compound; symmetry; theory; remark; result
NbO8Sc2Ta; P-1, No. 2; DFT-r2SCAN; -; "hole mass (harmonic mean over directions) 2.648 m_e; highest zone-centre vibration of the computed cell 850.1 cm⁻¹"
Ga4PAsSb2; Pmm2; MS1; doubtful: the gap is so narrow that the bands may be inverted; hole mass (harmonic mean over directions) 0.062 m_e
LaLuNb2S8; I-4, No. 82; TM; -; hole mass (harmonic mean over directions) 0.933 m_e
GeSr4Te5; I4/mmm, No. 139; DFT-r2SCAN; doubtful; hole mass (harmonic mean over directions) 0.242 m_e